Simulation summary

Q: What does HISS give for the (001) surface of Mo4AlS8 (I-4m2) (4.8 Å film)?
A: The net moment is 0.08 μB per atom.

Q: What does PET-OMat-S (machine-learned potential) give for Ta substituting for Hf in HfIrAl5 (P4/mmm) (1 in 4)?
A: The substitution energy is 1.09 eV.

Q: What does DD-RSH-CAM give for a neutral S vacancy (site 3 of 3) in ordered PbS₀.₆₂₅Se₀.₁₂₅Te₀.₂₅ (#10) (calculated in a cell of 32 atoms) (remark: doubtful)?
A: The computed gap between filled and empty levels is 0.000 eV.

Q: What does r2SCAN+SOC give for a neutral native S interstitial in HfZrCS (#160) (calculated in a cell of 28 atoms)?
A: The density of states within about 0.4 eV of the Fermi level is 0.197 states/eV per atom.

Task: estimate the HSE result for the neptunium antimonide NpSb (#225).
Answer: net moment 1.94 μB per atom

Task: estimate the GGA-PBEsol result for the thallium indium carbide Tl₅In₃C₆ (#6).
Answer: density of states within about 0.4 eV of the Fermi level 0.174 states/eV per atom

Q: What does PBEsol+DMFT give for a Ge-for-C substitution (next to 3 Nb and 3 V) in vanadium niobium tantalum carbide V₂NbTa₂C₅ (#166) (1 out of 20)?
A: The largest lasting moment of a d shell in the paramagnet is 0.215 μB and the largest instantaneous moment of a d shell is 1.787 μB.

Q: What does r2SCAN+SOC give for a Cd-for-Mg substitution (site 2 of 3) in ordered BaMg₂In₀.₅Ga₁.₅ (#115) (1 out of 16)?
A: The density of states within about 0.4 eV of the Fermi level is 0.577 states/eV per atom.